Calculated properties

Si2N2O in Cmc21, Cu on Si's site, charge -1, spin 1, about C1 symmetry, nucleus: Cu with 1 O at 1.82 Å and 3 N at 1.87 to 1.91 Å, part of the defect and with the most spin | PBEsol on HSE06 geometries (remark: transition-metal guests' couplings missed their lab check; the orbital term is left out, and may be large) | anisotropic part (A∥ − A_iso)/2 of the ⁶³Cu hyperfine interaction -44.0 MHz
bare Ru(0001), reaction MoO2Cl* → MoO2* + Cl* (further dissociation; following MoO2Cl2 → MoO2Cl* + Cl*; the grafted Mo is bonded to three Ru of the surface), 1.01 nm² cell | RPBE//r²SCAN+rVV10 (remark: not checked against measurements) | reaction energy (ΔE_rxn) 0.68 eV | ΔE_r to the product at the lowest-energy site found 0.32 eV